Simulation summary

- Tl2InGaSe4 [I-42m]: PET-OMAD-S (machine-learned potential) energy relative to the composition-weighted average of TlInSe2 and TlGaSe2 in their I4/mcm forms 1.848 meV/atom